Calculated properties

LDA run on Al₃PAsSb (space group C222₁) (remark: doubtful: it includes the strain energy of another functional's geometry) finished: ΔEf = -0.39 eV atom⁻¹
N12 run on copper manganese iron oxide CuMnFe₄O₈ (space group F4̄3m), neutral Li interstitial, 28-atom simulation cell finished: largest local magnetic moment (spin contribution) = 4.017 μB
r²SCAN run on ordered CdSe₀.₇₅Te₀.₂₅ (space group Amm2), neutral Se vacancy (site 2 of 2), 32-site supercell, all Δμ = 0 relative to the elemental phases finished: formation energy E_f = 2.91 eV
GGA-PBEsol run on strontium nickel fluoride SrNi₂F₆ (space group P3̄1m), (112̄0) surface plane, t_film = 10.4 Å finished: largest local magnetic moment (spin contribution) = 1.673 μB
GGA-PBEsol run on HfTi2Al2 (space group P4/mbm), (100) surface, 11.1 Å film finished: WF = 3.93 eV
r²SCAN run on Cd₃Zn₂S₂Se₃ (space group R3m), (112̄0) surface plane, t_film = 8.2 Å finished: electron affinity (EA) = 4.00 eV
r²SCAN run on Ag₂CuAl intermetallic (space group P4mm) finished: ΔEf = -0.06 eV atom⁻¹
optB88-vdW run on NbSn2S4Se2 (space group C2/m), sheet, 3 layers finished: density of states N(E) averaged over approximately EF ± 0.2 eV = 0.236 states/eV per atom
optB88-vdW run on LaPdGa intermetallic (space group P6̄2m), (101̄0) surface plane, t_film = 18.6 Å finished: calculated Eg = 0.00 eV
MS1 run on SrCaPI (space group R3m) (remark: doubtful: it includes the strain energy of another functional's geometry) finished: ΔEf = -1.56 eV atom⁻¹
HSE run on cesium lithium cadmium telluride CsLiCdTe₂ (space group I4̄m2) finished: unit cell dimension a = 4.664 angstrom, c lattice constant = 15.89 angstrom, calculated density = 4.876 g/cc, average nearest-neighbor distance = 3.096 angstrom, average distance between Cs and its 8 nearest neighbours = 4.028 angstrom
vdW-DF run on 2H-YCuO₂ finished: calculated widest DOS gap near the Fermi level EF = 2.934 eV, calculated HOMO-LUMO energy gap ΔEHL = 2.934 eV; vs experiment: YCuO2 (phase not stated): optical gap = 3.5 eV